{"compound": "AgGa(SeO3)2", "space_group": "Pnma, No. 62", "method": "r2SCAN shifted to the HSE06 gap", "absorption threshold for vertical transitions at α = 1 μm⁻¹ [eV]": 5.18, "calculated onset energy in excess of the band gap Eg [eV]": 0.31, "absorption threshold for vertical transitions at α = 10 μm⁻¹ [eV]": 5.49, "absorption coefficient at 589 nm from direct transitions [per μm]": 0.00, "photovoltaic efficiency limit of a 0.5 μm film from direct optical transitions [%]": 0.0}